{"compound": "near-interface V_Ga at HfO2/GaAs(110)", "system": "3.3 Å into the GaAs from interface 2, lower (110) GaAs surface against HfO2, 4 As nearest neighbours", "method": "hybrid DFT (HSE06)", "remark": "one site in one model; this method missed its lab check", "defect level above the GaAs VBM for a change of charge from -2 to -3 with atoms frozen in the initial-state geometry [eV]": 0.92, "reorganization energy in the final charge state, q = -2 → -3 [eV]": 0.28, "defect level above the GaAs VBM for a change of charge from -3 to -2 with atoms frozen in the initial-state geometry [eV]": 0.45, "reorganization energy in the final charge state, q = -3 → -2 [eV]": 0.20, "ΔQ (-2/-3) [amu^½ Å]": 3.4}
{"compound": "bulk ZnSe (F-43m) in which Na substitutes for 6.25% of the Zn (N_Na = 1.4×10²¹ cm⁻³)", "system": "neutral dopants in a periodic supercell, undoped r2SCAN lattice parameters, without SOC", "method": "DFT (r2SCAN)", "remark": "not checked against measurements", "Fermi level position below the valence band maximum [eV]": 0.186, "CBM position above E_F [eV]": 2.147}
{"compound": "Hf0.5Zr0.5O2 (orthorhombic, (100) orientation) on SiO2 (amorphous)", "system": "O atom (bonded to 2 Zr at 2.08 to 2.41 Å and 2 Hf at 2.16 to 2.30 Å; 2.3 Å from the defect's centre; 5.2 Å into the orthorhombic Hf0.5Zr0.5O2 from the interface) at an O vacancy (charge +2; 4.5 Å into the orthorhombic Hf0.5Zr0.5O2 from the interface) in a stack", "method": "HSE06 ΔSCF", "remark": "atoms' shifts narrowly missed their lab check; one small model of the interface; the alloy is an ordered stand-in; includes a wider rearrangement of the stack", "O 1s binding energy shift with respect to the same atom without the defect [eV]": 0.48}
{"compound": "sixfold-coordinated site on the α-AlF3 (01-12) surface", "system": "ligand transfer F* + AlCl(CH3)2 → Cl* + AlF(CH3)2, which hands Cl to a top Al atom (originally bonded to 6 F; already with 1 Cl in place of as many F), A = 1.92 nm² per surface cell", "method": "r2SCAN+rVV10", "remark": "the ligand ends on another atom", "ΔE_ZPE for the reaction, from isolated reactants to isolated products [eV]": -0.01}
{"compound": "MoC", "space_group": "P-6m2", "system": "Sn migration by the vacancy mechanism, on Mo's site, paired with a vacancy of Mo, rich limits set by the pure elements or spontaneous vacancies, ignoring other compounds", "method": "DFT (r2SCAN)", "remark": "this method missed its lab check; diffusion in real samples may be far faster", "activation energy of diffusion with equilibrium vacancies, Mo-rich [eV]": 8.58, "activation energy of diffusion with equilibrium vacancies, C-rich [eV]": 8.15}
{"compound": "beta-Si3N4", "space_group": "#176", "system": "C dopant on a Si site complexed with a Hf dopant on a Si site (C(Si)–Hf(Si)), charge -1, spin 1/2, about Cs symmetry, nucleus: Si with 4 N at 1.69 to 1.73 Å, 2.68 Å from the atom with the most spin", "method": "DD-PBE0 on HSE06 geometries", "Voronoi atomic spin population ρ [electrons]": 0.026}
{"compound": "ZrC", "space_group": "#225", "system": "Os diffusing by the vacancy mechanism, substitutional on the C site, paired with V_C", "method": "RPBE on r2SCAN geometries", "remark": "the same calculation in r2SCAN missed its lab check", "activation energy of diffusion at a fixed vacancy concentration [eV]": 1.32}
{"compound": "O vacancy near the Al2O3/As-terminated In0.5Ga0.5As(001) interface", "system": "1.3 Å into the amorphous Al2O3 from interface 2, the lower As-terminated (001) face of In0.5Ga0.5As against Al2O3, at a site bonded to 3 Al", "method": "HISS", "remark": "one site in one model; includes a wider rearrangement of the stack; not converged with the cell's size; a lower structure may be missing; the same calculation in HSE06 missed its lab check", "effective U for charge state +1 [eV]": -1.61}
{"compound": "amorphous In-Ga oxide (In:Ga = 2:1)", "system": "O atom (bonded to 3 In and 1 Ga at 2.03 to 2.28 Å), defect-free, quenched sample 3", "method": "DFT (r2SCAN)", "remark": "such values missed their lab check; a learned potential made the glass", "¹⁷O QCC (C_Q) [MHz]": -1.90, "asymmetry η_Q of the quadrupole coupling tensor": 0.58}
{"compound": "amorphous-phase Sc2O3", "system": "one He atom", "method": "transition-state theory on r2SCAN on r2SCAN+rVV10 geometries", "remark": "not checked against measurements; a learned potential made the glass; uncertain by an order of magnitude or more; a real film may be far more permeable; in some cells a lower path may be missing", "log10 of the permeability coefficient in mol/(m·s·Pa) at infinite dilution and 25 °C, median over 5 simulation cells": -44.0, "log10 of the permeability coefficient in mol/(m·s·Pa) at infinite dilution and 200 °C, median over 5 simulation cells": -32.7, "log10 of the permeability coefficient in mol/(m·s·Pa) at infinite dilution and 400 °C, median over 5 simulation cells": -27.0}
{"compound": "zinc-blende SiGe", "system": "Cr dopant on a Si site (Cr(Si)), an ordered alloy, charge -1, spin 3/2, about C3v symmetry, nucleus: Si with 4 Ge at 2.37 to 2.41 Å, 3.87 Å from the atom with the most spin, mean of 3 alike", "method": "PBEsol on HSE06 geometries", "remark": "may be spin-contaminated", "Voronoi atomic spin population ρ [electrons]": -0.001}
{"compound": "SiH4 adsorbed on Co/Si-terminated CoSi(100) precovered with 4.3 PF3 per nm²", "system": "1.17 nm² cell", "method": "rev-vdW-DF2", "remark": "this method missed its lab check on clean surfaces", "surface binding energy of the adsorbate, E_b (negative if bound) [eV]": -1.02}